## Rb2Sr(O2)2 [Ibam]
r2SCAN results
E_f: -1.5 eV/atom

## TlTaSe₃ [Pnma]
r2SCAN results
E_f: -0.8 eV/atom

## BaCu₂Ge₂ [I4/mmm]
r2SCAN results
E_f: -0.3 eV/atom

## RbPb₂Ta₃O₁₀ [P4/mmm]
r2SCAN+rVV10 results
E_f: -2.6 eV/atom

## TlVCl₃ [Pnma]
r2SCAN+U+rVV10 results
E_f: -1.5 eV/atom

## Rb₃InHfO₅ [C2/m]
r2SCAN results
E_f: -2.2 eV/atom

## P₃N₃Br₆ [Cm]
r2SCAN+D4 results
E_f: -0.4 eV/atom

## potassium trifluorostannate(II) (KSnF₃) [Pnma], nonmagnetic calculation
r2SCAN results
E_f: -2.6 eV/atom

## Ni3Co3S8 [R-3m]
r2SCAN results
E_f: -0.5 eV/atom

## NaRh₄As₃ [P4/mmm], nonmagnetic calculation
r2SCAN results
E_f: -0.6 eV/atom

## galaxite (manganese(II) aluminate)
PBE results
E_f: -2.5 eV/atom
measured: formation enthalpy -2104.6 kJ/mol (298 K)

## Na₃FeO₂ [Fmmm]
r2SCAN results
E_f: -1.2 eV/atom

## LaGdCl6 [P-1]
r2SCAN results
E_f: -2.7 eV/atom

## NaCuMnS₂ [P2/m]
r2SCAN results
E_f: -0.9 eV/atom

## Ti3Pb [Pm-3m]
PBE results
E_f: 0.0 eV/atom

## KNa₂P [P6₃/mmc]
r2SCAN+rVV10 results
E_f: -0.4 eV/atom